First-principles data

Br6 Cd1 K4 (space group R-3c, #167)
functional: r²SCAN+rVV10
bulk-to-shear modulus ratio: 1.82
longitudinal wave velocity: 3.01 km/s
sound velocity vT (shear mode): 1.70 km/s
mean sound speed: 1.89 km/s
Debye temperature θD: 177 K
minimum phonon thermal conductivity: 0.35 W/(m K)